| Compound | Space group | System | Functional | Remark | Result |
|---|---|---|---|---|---|
| monoclinic AlB$_{5}$As$_{6}$ | Pm | - | r2SCAN+rVV10 | - | calculated E$_{g}$^dir 0.901 eV |
| half-Heusler TiPtGe | F$\bar{4}$3m | ε$_{biax}$ = +0.8% in the (001) plane | WC | doubtful | CBM effective mass 0.53 mₑ |
| rhombohedral ordered CsPbBr$_{1.5}$Cl$_{1.5}$ | R$\bar{3}$m | ε$_{biax}$ = +2% in the (0001) plane | rev-vdW-DF2 | - | average volume per atom 40.6 Å^3/atom |
| rhombohedral Rb$_{2}$TeCl$_{3}$Br$_{3}$ | R3m | - | HSE06@PBE | - | calculated VBM–CBM gap 2.88 eV |